When Cd2HgS3 (I4/mmm) is calculated with SevenNet-l3i5 (machine-learned potential), the energy of formation is -0.33 eV/atom.
When NiGe$_2$ (C2/m, monoclinic) is calculated with PET-OMat-S (machine-learned potential), the volume is 15.5 Å³/atom.
When VClBr3 (Pmn21) (at 1.5 GPa) is calculated with r2SCAN+D3(BJ) (remark: doubtful: the run may have ended in a false, metastable or unconverged electronic or spin state), the density of states within about 0.2 eV of the Fermi level is 0.850 states/eV per atom and the largest spin moment on one atom is 1.132 μB.
When Sc$_6$Pd$_2$Ga$_3$Sn (I4mm, tetragonal) is calculated with DFT-PBEsol, the density of states within about 0.4 eV of the Fermi level is 0.723 states/eV per atom.